Simulation summary

Formula	Space group	System	Theory	Remark	Result	expt.
Ir2Co4Pt	C2	-	vdW-DF2	-	density of states within about 0.4 eV of the Fermi level 1.488 states/eV per atom; spin polarisation near the Fermi level -15.46 %; largest spin moment on one atom 1.558 μB	-
(110) La5Mg4Ca surface	P4/mmm, tetragonal	5.6 Å thin film	HISS	-	work function 3.24 eV	-
Ca2Cu3ZnGe4	P-4m2	neutral Ge vacancy (site 3 of 3), 30-atom cell, from the pure elements	PET-OMat-S (machine-learned potential)	-	formation energy 1.62 eV	-
Ca2Pt4GaSn3	P-4m2	neutral H interstitial, 30-atom cell, from the pure elements	HSE06	doubtful: it includes the strain energy of another functional's geometry	formation energy 0.04 eV	-
Y6Sb5Se	C2/m, monoclinic	As-on-Sb substitution (site 2 of 3), site fraction 1/15	optB88-vdW	doubtful: it includes the strain energy of another functional's geometry	substitution energy -0.72 eV	-
Ca2CsO6I	R3, rhombohedral	-	PBEsol	-	volume 16.0 Å³ per atom	-
(11-20) Sc2PBi surface	R3m, rhombohedral	7.4 Å thin film	MS0	-	work function 3.87 eV	-
PdRuAs	F-43m, cubic	P-on-As substitution, site fraction 1/16	HSE06	-	substitution energy -0.74 eV	-
IrPTe	-	(100) film, about 10 Å thick (on the ordered crystal's own axes), with Se for the outermost Te	rMGGAC	-	calculated band gap 0.00 eV	-
chalcopyrite GaCuS2	I-42d, tetragonal	Sn-on-Cu substitution, site fraction 1/8	HSE06	-	calculated widest gap near the Fermi level 1.247 eV; calculated gap between filled and empty levels 0.000 eV	undoped GaCuS2 (I-42d): band gap = 2.33 eV
(110) Pt4Mo surface	I4/mmm, tetragonal	7.7 Å thin film	LDA (VWN)	doubtful: it includes the strain energy of another functional's geometry	surface energy 2.71 J/m²	-
AgPt2	-	film, in (11-20) orientation,, ~12 Å slab cut parallel to {110} of the cubic parent structure, with Cu occupying the outermost Ag sites	HSE06	-	work function 5.04 eV	-
Ta2Nb2As5P3	Cm	-	r2SCAN	-	calculated gap between filled and empty levels 0.000 eV	-
Rh2Co5Ni	R3m	(11-20) surface, 5.1 Å film	r2SCAN	-	work function 4.36 eV	-
(0001) AlCuW surface	P3_112, trigonal	6.4 Å thin film	r2SCAN	-	surface energy 1.79 J/m²	-
AgAu4	I4/mmm, tetragonal	In-on-Ag substitution, site fraction 1/5	r2SCAN	doubtful	substitution energy -0.37 eV	-